{"compound": "Na2MgHfTe4", "space_group": "P2/m", "method": "SCAN+rVV10", "calculated energy band gap [eV]": 0.5}